Task: estimate the r2SCAN + transition-state theory result for hydrogen interstitial (H_i) in low-density amorphous InGaZnO4, density 4.75 g/cc (168-atom supercell, sample 7) (remark: a learned potential made the glass; the activation energy is too high, to judge by measurements).
Answer: Ea(D) of the defect (q = +1, 100–400 °C) 1.20 eV and log D0 (base 10, D0 in cm²/s) from the Arrhenius relation D = D0 exp(-Ea/kT), q = +1, 100 to 400 °C -2.1

Task: estimate the r2SCAN + transition-state theory result for H interstitial in an amorphous In-Ge mixed oxide (In:Ge = 5:1 by moles of metal) (155-atom supercell, sample 2) (remark: a learned potential made the glass; the activation energy is too high, to judge by measurements on In-Ga-Zn oxides; corrected for the glass's own relaxation).
Answer: Ea(D) of the defect (q = +1, 100–400 °C) 1.34 eV and log D0 (base 10, D0 in cm²/s) from the Arrhenius relation D = D0 exp(-Ea/kT), q = +1, 100 to 400 °C -1.7

Q: What does r2SCAN + transition-state theory give for interstitial hydrogen in amorphous indium gallium zinc oxide (In:Ga:Zn = 5:1:3) (168-atom supercell, sample 4) (remark: a learned potential made the glass; the activation energy is too high, to judge by measurements)?
A: The Ea(D) of the defect (q = +1, 100–400 °C) is 1.04 eV and the log D0 (base 10, D0 in cm²/s) from the Arrhenius relation D = D0 exp(-Ea/kT), q = +1, 100 to 400 °C is -3.3.

Task: estimate the HSE06 + transition-state theory with r2SCAN prefactors result for interstitial hydrogen in amorphous indium tungsten zinc oxide (In:W:Zn = 3:1:2) (155-atom supercell, sample 3) (remark: a learned potential made the glass; the activation energy is too high, to judge by measurements on In-Ga-Zn oxides).
Answer: Ea(D) of the defect (q = +1, 100–400 °C) 1.27 eV and log D0 (base 10, D0 in cm²/s) from the Arrhenius relation D = D0 exp(-Ea/kT), q = +1, 100 to 400 °C -1.2

Task: estimate the HSE06 + transition-state theory with r2SCAN prefactors result for interstitial H in amorphous In-Si oxide (In:Si = 5:1) (mean over samples) (remark: a learned potential made the glass; the activation energy is too high, to judge by measurements on In-Ga-Zn oxides).
Answer: Ea(D) of the defect (q = +1, 100–400 °C) 1.31 eV

Task: estimate the HSE06 (relaxed in HSE06) + transition-state theory with r2SCAN prefactors result for an O vacancy in amorphous In-Ga-Zn oxide (In:Ga:Zn = 2:1:2) (161-atom sample no. 1) (remark: a learned potential made the glass; not checked against measurements; corrected for the glass's own relaxation).
Answer: Ea(D) of the defect (q = +2, 100–400 °C) 1.52 eV and log D0 (base 10, D0 in cm²/s) from the Arrhenius relation D = D0 exp(-Ea/kT), q = +2, 100 to 400 °C -0.1

Q: What does DD-PBE0 + transition-state theory with r2SCAN prefactors give for interstitial H in amorphous Ga-Zn oxide (Ga:Zn = 5:1) (174-atom sample no. 2) (remark: a learned potential made the glass; the activation energy is too high, to judge by measurements)?
A: The Ea(D) of the defect (q = +1, 100–400 °C) is 0.78 eV.

Task: estimate the r2SCAN + transition-state theory result for interstitial hydrogen in amorphous indium silicon zinc oxide (In:Si:Zn = 3:1:2) (145-atom supercell, sample 1) (remark: a learned potential made the glass; the activation energy is too high, to judge by measurements on In-Ga-Zn oxides).
Answer: Ea(D) of the defect (q = +1, 100–400 °C) 1.32 eV and log D0 (base 10, D0 in cm²/s) from the Arrhenius relation D = D0 exp(-Ea/kT), q = +1, 100 to 400 °C -1.5

Task: estimate the HSE06 (relaxed in HSE06) + transition-state theory with r2SCAN prefactors result for H interstitial in an amorphous In-Ga mixed oxide (In:Ga = 1:2 by moles of metal) (180-atom supercell, sample 1) (remark: a learned potential made the glass; the activation energy is too high, to judge by measurements).
Answer: Ea(D) of the defect (q = +1, 100–400 °C) 1.28 eV and log D0 (base 10, D0 in cm²/s) from the Arrhenius relation D = D0 exp(-Ea/kT), q = +1, 100 to 400 °C -1.8

Task: estimate the r2SCAN + transition-state theory result for H interstitial in an amorphous In-Ti mixed oxide (In:Ti = 5:1 by moles of metal) (155-atom supercell, sample 2) (remark: a learned potential made the glass; the activation energy is too high, to judge by measurements on In-Ga-Zn oxides).
Answer: Ea(D) of the defect (q = +1, 100–400 °C) 1.44 eV and log D0 (base 10, D0 in cm²/s) from the Arrhenius relation D = D0 exp(-Ea/kT), q = +1, 100 to 400 °C -0.1